[HSE] TiAgAl2 (space group P4mm), neutral silver vacancy, 32 atoms per supercell: density of states within about 0.4 eV of the Fermi level = 0.430 states/eV per atom
[HSE] Sr2MgAg3Bi4 (space group P-4m2): density of states within about 0.4 eV of the Fermi level = 0.119 states/eV per atom
[GGA-PBEsol] Sc3Co2RhPt6 (space group C2/m): density of states within about 0.4 eV of the Fermi level = 0.896 states/eV per atom, spin polarisation near the Fermi level = -36.37 %, shear modulus (Hill average) = 101.6 GPa, Young's modulus (Hill average) = 261.2 GPa, highest zone-centre vibration of the computed cell = 275.0 cm⁻¹, largest spin moment on one atom = 1.545 μB
[r²SCAN] Ba5Ag2Sn (space group Fmmm): density of states within about 0.4 eV of the Fermi level = 0.882 states/eV per atom
[GGA-PBEsol] PrIrGe (space group Pnma): density of states within about 0.4 eV of the Fermi level = 2.086 states/eV per atom, spin polarisation near the Fermi level = 79.66 %, largest spin moment on one atom = 1.945 μB
[GGA-PBEsol] Si3C4 (space group Imm2), gallium on the silicon site (site 6 of 6), x_Ga = 16.7%: density of states within about 0.4 eV of the Fermi level = 0.128 states/eV per atom
[GGA-PBEsol] CaIrSn (space group P31m), gallium on the tin site, 1 of 9 replaced: density of states within about 0.4 eV of the Fermi level = 0.493 states/eV per atom
[vdW-DF-C09] Cu2Ag3 (space group C2/m) (remark: doubtful: the k-mesh, or the interpolation on it, may be too coarse): density of states within about 0.4 eV of the Fermi level = 0.279 states/eV per atom
[GGA-PBEsol] Pt2Pd7 (space group P-62m), neutral platinum antisite on the palladium site (11-fold site), 27 atoms per supercell: density of states within about 0.4 eV of the Fermi level = 1.697 states/eV per atom
[LDA] SrY2Sn9 (space group P4/mmm), neutral Sn vacancy (site 4 of 4), 24-atom cell: density of states within about 0.4 eV of the Fermi level = 0.480 states/eV per atom
[r²SCAN] Zn3Al2Si3N8 (space group Pm): density of states within about 0.4 eV of the Fermi level = 0.106 states/eV per atom
[r²SCAN] HfCrAs (space group P31m), iron on the chromium site, 1 of 9 replaced: density of states within about 0.4 eV of the Fermi level = 0.643 states/eV per atom, spin polarisation near the Fermi level = -11.87 %, net spin moment of the cell = 10.48 μB, largest spin moment on one atom = 2.408 μB
[GGA-PBEsol] HfMoFe4 (space group F-43m), scandium on the hafnium site, 1 of 4 replaced: density of states within about 0.4 eV of the Fermi level = 1.385 states/eV per atom, spin polarisation near the Fermi level = -2.74 %, largest spin moment on one atom = 1.251 μB
[r²SCAN] Ta5Se8 (space group C2/m): density of states within about 0.4 eV of the Fermi level = 0.506 states/eV per atom
[GGA-PBEsol] ZrTi5C6 (space group C2/m), nitrogen on the carbon site (site 1 of 2), 1 of 18 replaced: density of states within about 0.4 eV of the Fermi level = 0.176 states/eV per atom
[GGA-PBEsol] UFe2B6 (space group Immm), neutral B interstitial, 27-atom cell: density of states within about 0.4 eV of the Fermi level = 0.753 states/eV per atom, spin polarisation near the Fermi level = 19.38 %, net spin moment of the cell = 2.849 μB, largest spin moment on one atom = 1.036 μB
[HSE] MnIr8 (space group I4/mmm): density of states within about 0.4 eV of the Fermi level = 0.566 states/eV per atom, spin polarisation near the Fermi level = 9.14 %, largest spin moment on one atom = 3.807 μB
[OFR2] W6PdIr (space group Pm-3): density of states within about 0.4 eV of the Fermi level = 0.959 states/eV per atom
[LDA] tetragonal YC2 (space group I4/mmm), N substituting for C, 1 in 16: density of states within about 0.4 eV of the Fermi level = 0.263 states/eV per atom
[GGA-PBEsol] La2Au3GaAl4 (space group P-4m2): density of states within about 0.4 eV of the Fermi level = 0.437 states/eV per atom
[EV93] copper(I) hexafluoroantimonate (space group Fm-3m), germanium on the antimony site, 1 of 4 replaced: density of states within about 0.4 eV of the Fermi level = 0.289 states/eV per atom, spin polarisation near the Fermi level = -68.16 %, net spin moment of the cell = 1.005 μB, largest spin moment on one atom = 0.304 μB
[LAK] TiTaCr4 (space group F-43m), neutral titanium antisite on the chromium site, 24 atoms per supercell: density of states within about 0.4 eV of the Fermi level = 0.520 states/eV per atom
[GGA-PBEsol] CaNi4B (space group P6/mmm), aluminum on the boron site, 1 of 6 replaced: density of states within about 0.4 eV of the Fermi level = 0.860 states/eV per atom
[HSE] Mg8In (space group I4/mmm), neutral magnesium vacancy (next to 1 In and 11 Mg), 27 atoms per supercell: density of states within about 0.4 eV of the Fermi level = 0.374 states/eV per atom